Computed values

When Sb2Te3 (Pmma) is calculated with r²SCAN+rVV10, the density is 6.21 g/cm³, the E_hull (compound itself excluded from the hull) is 30 meV per atom, the atomization energy per atom is 2.72 eV per atom and the N(E_F) is 0.18 per eV per atom. Experiment gives Sb2Te3 (R-3m) a density of 6.52 g/cm³ and a cohesive energy of 2.53 eV per atom (heats of formation). We ran r²SCAN+rVV10 on hexagonal InHf2GeTe2 (P63/mmc) and found that its density is 8.73 g/cm³, its E_hull (compound itself excluded from the hull) is 39 meV per atom, its atomization energy per atom is 4.88 eV per atom and its N(E_F) is 0.29 per eV per atom. We ran r²SCAN+U+rVV10 on rhombohedral Cu15O8 (R-3m) and found that its V/N is 13 Å³ per atom. When the (110) surface of TiO2 (C2/m) (on: cation) is calculated with r²SCAN+U, the energy change upon H2O adsorption on a metal or metalloid ion is -0.91 eV, the energy change upon NH3 adsorption on a metal or metalloid ion is -1.18 eV and the E_ads(H2O) − E_ads(NH3) on a metal or metalloid ion is 0.27 eV.